DFT results

crystal, system, functional, result
"TS1 for H3O⁺ acid hydrolysis of the In-As bond in InCl2(H2O)-AsH2, an InAs cluster model, in water", "3 further explicit waters, etchant at 1 mol/L, hydrolysis; at this point: 2 H transfers", B3LYP-D4/C-PCM, In–As_LG distance (LG: leaving group) 2.588 Å; absolute value of the imaginary frequency 974 1/cm
first intermediate species in the splitting of the In–As linkage of In(OH)2(H2O)–AsH2 (a molecular cluster model of InAs) by HF attack in water, "1 further explicit water, etchant at 1 mol/L, a path on which the metal first binds the new group; at this point: with the bond whole and a new group other than water on the metal", B3LYP-D4/C-PCM, In–As_LG distance (LG: leaving group) 2.581 Å; internuclear separation R(In–F) of the new bond 2.103 Å; angle between the newly formed bond and the leaving-group bond 116 °